Simulation summary

At the r²SCAN, static, by perturbation theory level, VMoO5(OH) [P1] shows a static SHG coefficient d for parallel polarizations in the optimal direction of 74.43 pm/V and a powder d_eff in the static limit of 35.68 pm/V. According to r²SCAN, static, by perturbation theory, hemimorphite (Zn4Si2O7(OH)2·H2O) has a static SHG coefficient d for parallel polarizations in the optimal direction of 0.69 pm/V and a powder d_eff in the static limit of 0.30 pm/V. At the r²SCAN, static, by perturbation theory level, NaBiTi2O6 [Pmc21] shows a static SHG coefficient d for parallel polarizations in the optimal direction of 26.74 pm/V and a powder d_eff in the static limit of 13.44 pm/V. According to r²SCAN, static, by perturbation theory, BaHgSnS4 [Ama2] has a static SHG coefficient d for parallel polarizations in the optimal direction of 12.15 pm/V and a powder d_eff in the static limit of 8.35 pm/V.